DFT results

Crystal, Case, Functional, Remark, Result
acid hydrolysis of the Ge–O bond in the GeO₂ cluster model Ge(OH)₃-OGe(OH)₃ by aqueous H₃O⁺, "3 extra explicit H2O, [etchant] = 1 M, associative pathway", r2SCAN-D4/SMD//B3LYP-D4, "this method missed its lab check; the change with temperature is unreliable; probably too high, as the hydronium must stay beside the bond", "log₁₀(k_TST/s⁻¹) per bond (80 °C, [etchant] = 1 M) 4.3; log₁₀(k_TST/s⁻¹) per bond (160 °C, [etchant] = 1 M) 3.8"
non-crystalline In-Zn oxide of metal composition In:Zn = 2:1, "In atom (bonded to 5 O; to 6 O without the defect; 3.28 Å from the defect) at interstitial H (charge -1; as H on metal; nearest metals Zn at 1.7 Å, In at 1.8 Å, Zn at 3.0 Å, In at 3.2 Å and In at 3.3 Å)", r²SCAN, "not checked against measurements; a learned potential made the glass; usually not the lowest form at this charge; without the cell's charged background, about 0.2 eV higher per unit of positive charge; with the core hole its sign may differ", "In 1s binding energy shift without final-state effects, relative to the In average in the defect-free film 0.05 eV; defect-induced initial-state shift in the In 1s binding energy of the same atom -0.04 eV"
interstitial F in amorphous Ga-Zn oxide (Ga:Zn = 1:5), "Fermi level at the conduction band minimum, against ½F2", HISS, a learned potential made the glass; not checked against measurements, "σ(E_f) over sites, q = -1 0.24 eV"
amorphous WO₃ with 4.1 OH/nm² (model of the native oxide on W), "reaction O-[C3H9Si]* + Ru(EtCp)2 → O-Ru(EtCp)* + [C3H9Si]EtCp (Ru(EtCp)2 = bis(ethylcyclopentadienyl)ruthenium) at a full inhibitor layer of (dimethylamino)trimethylsilane (bound by SiMe3(NMe2) + H* → SiC3H9* + C2H7N; 2.7 per nm²), 1.46 nm² slab cell, gas phase at 10 Pa", transition-state theory on HSE06-D3(BJ)//r2SCAN+rVV10, "not checked against measurements; from a constrained structure, not a true saddle; one patch of a glass that a learned potential made; with estimated vibrations", "lg(k/s⁻¹) for the reaction starting from the adsorbed state, 250 °C -39.1"